otherwise H-covered Si(001)-2×1 with rebonded SB steps, reaction SiH3CH3(g) → SiH2CH3* + H* (dissociative adsorption; SiH2CH3 goes to the Ge atom and H to the Si atom) at two neighbouring rebonded atoms at a step's foot (bare Si and bare Ge), 4.73 nm² cell by r2SCAN+rVV10 (remark: not checked against measurements) => E_ads of the unreacted molecule (negative = bound) -0.53 eV, energy change on going from the separated reactants to the product -2.35 eV
gas-phase protolytic ligand exchange between TiF4 and CH3CH(CH3)OH forming Ti(CH3CH(CH3)O)F3 and HF by transition-state theory with Eckart tunneling on PW6B95-D3(BJ)//ωB97X-D3(BJ) (remark: the same calculation in ωB97M-V missed its lab check on rates) => log10 k at 100 °C (high-pressure limit, k in cm³ molecule⁻¹ s⁻¹) -17.1, log10 k at 200 °C (high-pressure limit, k in cm³ molecule⁻¹ s⁻¹) -16.6, log10 k at 300 °C (high-pressure limit, k in cm³ molecule⁻¹ s⁻¹) -16.3, log10 k at 400 °C (high-pressure limit, k in cm³ molecule⁻¹ s⁻¹) -16.0
reaction 1/2 [RhCl(PF3)2]2(g) + 1/4 CH3OH(g) → Rh(s) + 2 PF3(g) + 1/4 CO(g) + HCl(g) by RPBE//rev-vdW-DF2 (remark: this method missed its lab check, putting depositions too far uphill) => reaction energy from total electronic energies 1.27 eV, reaction free energy ΔG(T = 200 °C, p_i = 1 bar for each gas) -0.82 eV, reaction free energy ΔG(T = 300 °C, p_i = 1 bar for each gas) -1.20 eV, reaction free energy ΔG(T = 400 °C, p_i = 1 bar for each gas) -1.57 eV
c-Si, Si_i–Ge_Si center, charge +2, C2v symmetry, atom: the defect's Si, with 9 Si and 1 Ge as neighbours by r²SCAN => maximum eigenvalue of the atom's 3×3 on-site Hessian block (all other atoms frozen) 6.07 eV/Å², on-site IFC (intermediate axis, other atoms fixed) 5.95 eV/Å², on-site force constant along the softest direction (all other atoms fixed) 5.92 eV/Å²
beryllium-doped Hf0.5Zr0.5O2 in the polar Pca2_1 phase, Be on 6.25% of cation sites with compensating V_O on 3.12% of O sites, stress-free, one quasi-random Hf15Zr15Be2O62 cell, uniform polarization reversal with oxygen crossing the cation planes, through Pbcm by r2SCAN+rVV10 => volume per cation site (TS) 33.02 Å^3, computed energy band gap (at the transition state) 3.86 eV
elementary step AlI2* + CuI* → AlI3* + Cu* on Al-terminated θ-CuAl2(001) by harmonic transition-state theory on rev-vdW-DF2 (remark: this method missed its lab check on barriers; the surface itself rearranges; the saddle is only one stage's, and another may be higher; DFT didn't follow the whole path) => log10 of the reverse rate constant in s⁻¹ at 300 °C, per site at unit coverages 11.0
3C-SiC (space group F-43m, no. 216), W_C, charge +2, W relaxed off the site, no free-carrier scattering, 1e20 defects/cm³ by r2SCAN + T-matrix and Boltzmann transport (remark: this method missed its lab check on dopants that give free carriers; the defect's scattering is probably a little low) => mean inverse phonon lifetime at 2 THz from defect-induced force-constant changes alone 0.28 ns⁻¹, mean inverse phonon lifetime at 3 THz from defect-induced force-constant changes alone 1.6 ns⁻¹, mean inverse phonon lifetime at 4 THz from defect-induced force-constant changes alone 6.5 ns⁻¹, mean inverse phonon lifetime at 6 THz from defect-induced force-constant changes alone 110 ns⁻¹, mean inverse phonon lifetime at 8 THz from defect-induced force-constant changes alone 190 ns⁻¹, mean inverse phonon lifetime at 12 THz from defect-induced force-constant changes alone 130 ns⁻¹
P21/c HfO2 with 12.5% of the cations replaced by Te, stress-free, one quasi-random Hf28Te4O64 cell by GGA-PBEsol (remark: not checked against measurements) => energy relative to the polar orthorhombic Pca2_1 phase -59.4 meV per formula unit